Computed values

Crystal  System  Functional  Remark  ε(+2/0) relative to the valence band maximum of bixbyite In2O3 [eV]
O vacancy with added NH near the interface of amorphous Al2O3 on bixbyite In2O3(001)  site in bixbyite In2O3, depth 0.0 Å, origin at interface 1  HISS  one site in one model; the same calculation in HSE06 missed its lab check  1.31